First-principles data

Crystal	System	Method	Remark	Initial-state Zn 1s binding-energy shift (relative to its element's mean in the defect-free film) [eV]
amorphous GaZnO_x (Ga/Zn = 1/5)	Zn atom (neighbours O at 1.91, 1.97, 2.02 and 2.16 Å; nearest metal Zn at 2.77 Å), quenched structure 3, no defects	r2SCAN	not checked against measurements; a learned potential made the glass	-0.30